First-principles data

elemental tin(110) (Fm-3m), 5.1 Å film
functional: r²SCAN
vacuum work function: 4.31 eV
expt.: Sn (phase not stated): work function 4.42 eV (relatively uncertain value, contact potential difference)

rutile stannic oxide(001) (P4_2/mnm), 8.0 Å film
functional: PBEsol
E_vac − E_CBM: 5.92 eV
expt.: SnO2 (P42/mnm): electron affinity 4.8 eV

MgZnO2 (R3m), (11-20) surface, 6.4 Å film
functional: LDA
E_vac − E_VBM: 5.79 eV

ordered Hf0.8Ti0.2Se2 (C2/m)
functional: PBE+D3(BJ)
density of states within about 0.4 eV of the Fermi energy: 0.175 states/eV per atom